DFT results

With MACE-MPA-0+D3(BJ) (machine-learned potential), we obtain for AsBrSb4Te4 [Cm] (remark: without LO-TO splitting) a top zone-centre optical mode of 178 cm-1.

Calculations on HfSi4Ti [Amm2] with PET-MAD-S 1.6 (machine-learned potential) (remark: without LO-TO splitting) yield a top zone-centre optical mode of 459 cm-1.

With DFT (PBEsol), we obtain for AsCaSbZn2 [P3m1] (remark: without LO-TO splitting) a top zone-centre optical mode of 202 cm-1.

Calculations on K5Ca2Bi3 [I4/mmm] with DFT (PBE) (remark: without LO-TO splitting) yield a top zone-centre optical mode of 161 cm-1.